formula & symmetry & theory & result \\
\hline
monoclinic Ag2 Ga2 Se1 Te3 (001) surface & C2, #5 & r2SCAN+rVV10 & surface energy 0.45 J/m2 \\
tetragonal Ba1 Li1 N1 (100) surface & P42/mmc, #131 & DFT (r2SCAN) & surface energy 0.57 J/m2 \\
trigonal Fe3 Ga1 Si2 & P-3m1, #164 & DFT-PBEsol & density 7.65 g/cm³; energy above competing phases 38 meV/atom; states at Fermi level 0.55 per eV per atom \\
rhombohedral As2 Li8 Se1 & R-3m, #166 & r2SCAN+rVV10 & bulk modulus 37 GPa \\
MgO & Pm-3m & r2SCAN+rVV10 & magnetic moment 0.00 μB/atom \\
monoclinic Na1 O6 Sn2 V1 & P21/c, #14 & r2SCAN+U & magnetic moment 0.00 μB/atom \\
rhombohedral Rh4 Ru1 & R-3m, #166 & DFT (r2SCAN) & shear modulus 174 GPa; Young's modulus 436 GPa \\
Li2VSiO5 & P4/nmm & DFT (r2SCAN) & density 3.21 g/cm³; energy above competing phases -7 meV/atom; cohesive energy 5.69 eV/atom \\